Computed values

When the (110) facet of magnesium monoxide (MgO) (#225) (10.4 Å film) is calculated with HSE06@PBE, the electron affinity is 2.29 eV. Measurements on MgO (Fm-3m) find an electron affinity of 0.85 eV. When an AlGaN2(11-20) slab (#156) (7.9 Å film) is calculated with HSE06@PBE, the electron affinity is 3.28 eV. When a CuPt-ordered GaInSb2(11-20) slab (#160) (8.9 Å film) is calculated with DFT-LDA, the electron affinity is 4.17 eV. We ran PBE0@PBE on a HfS4Sn(110) slab (#74) (5.1 Å film) and found that its electron affinity is 4.09 eV. When a zincblende gallium monoarsenide(110) slab (#216) (16.3 Å film) is calculated with GGA-PBE, the electron affinity is 4.17 eV. In experiments on it, the electron affinity is 4.07 eV (single crystal, (110) face, photoelectric threshold minus gap). We ran PBE+D4 on an AlGaNP(11-20) slab (#156) (5.3 Å film) and found that its electron affinity is 4.40 eV. When a hexagonal lithium iodide(10-10) slab (4.0 Å film) is calculated with HSE, the electron affinity is 1.65 eV. In the lab, LiI (Fm-3m) shows an electron affinity of 1.4 eV. When a freestanding sheet of MoS6Se2W3 (#8) (1 layer) is calculated with HSE03 (remark: doubtful), the electron affinity is 3.95 eV. We ran HSE06@PBE on a rocksalt lead monosulfide(001) slab (8.8 Å film) and found that its electron affinity is 3.23 eV. Measurements on PbS (Fm-3m) find an electron affinity of 4.6 eV (300 K). We ran PBE0@PBE on an orthorhombic-II zirconium(IV) oxide(001) slab (6.5 Å film) and found that its electron affinity is 1.96 eV. Measurements on ZrO2 (phase not stated) find an electron affinity of 2.5 eV. When a sheet of GeS is calculated with TPSS, the electron affinity is 3.24 eV. When a CdS2Zn(11-20) slab (#160) (7.9 Å film) is calculated with r²SCAN, the electron affinity is 3.85 eV. We ran revPBE+D3(BJ) on a freestanding sheet of alpha-anhydrous magnesium chloride (#166) (1 layer) and found that its electron affinity is 1.94 eV. We ran HSE06@PBE on an AgLiS(100) slab (#63) (4.5 Å film) and found that its electron affinity is 2.89 eV. We ran DFT-LDA on the (11-20) surface of Ga2AlP3 (P3m1) (3.8 Å film) and found that its electron affinity is 4.04 eV. When a rocksalt scandium(III) nitride(110) slab (#225) (6.3 Å film) is calculated with revPBE, the electron affinity is 1.98 eV. When the (11-20) surface of Mg2SSe (R3m) (18.2 Å film) is calculated with r²SCAN, the electron affinity is 2.91 eV. We ran GGA-PBE on a wurtzite aluminium nitride(11-20) slab (9.4 Å film) and found that its electron affinity is 2.87 eV. When AlN (P63mc) is measured, the electron affinity is 1.9 eV. We ran GGA-PBE on the (11-20) surface of PtSeTe (P-3m1) (3.9 Å film) and found that its electron affinity is 4.44 eV. When the (010) surface of Ge3STe2 (Cm) (6.1 Å film) is calculated with HSE, the electron affinity is 4.13 eV. We ran HSE on a sheet of GeBi2Te4 (R-3m) (2 layers) and found that its electron affinity is 4.13 eV. We ran GGA-PBEsol on an alpha-elemental tin(111) slab (7.5 Å film, hydrogen-capped) and found that its electron affinity is 4.35 eV. We ran PBE0@PBE on a sheet of SnSSe (C2/m) (2 layers) and found that its electron affinity is 4.73 eV. We ran SCAN on an AlN4Sc3(010) slab (#11) (4.6 Å film) and found that its electron affinity is 2.17 eV. We ran GGA-PBEsol on a 2H-aluminum monophosphide(10-10) slab (13.4 Å film) and found that its electron affinity is 4.00 eV. When a clinopyroxene magnesium metagermanate(001) slab (7.7 Å film) is calculated with GGA-PBE, the electron affinity is 4.76 eV. When a sheet of CdMgCl4 (C2/m) (5 layers) is calculated with PBE0, the electron affinity is 3.08 eV. We ran PW91 on a corundum-type diindium trisulfide(0001) slab (11.6 Å film) and found that its electron affinity is 5.93 eV. When a freestanding sheet of GaInSeTe (#8) (3 layers) is calculated with r2SCAN+D3(BJ) (remark: doubtful), the electron affinity is 4.64 eV. When a freestanding sheet of r-boron nitride (#160) (3 layers) is calculated with PBE0@PBE (remark: doubtful), the electron affinity is 0.47 eV. Experiment gives BN (cubic, F-43m) an electron affinity of -0.3 eV. When a chalcopyrite CGSe(110) slab (#122) (4.0 Å film) is calculated with rev-vdW-DF2, the electron affinity is 3.82 eV. As measured, CuGaSe2 (I-42d) has an electron affinity of 4 eV. We ran HSE06@PBE on an Al2CS(11-20) slab (#156) (6.9 Å film) and found that its electron affinity is 3.03 eV.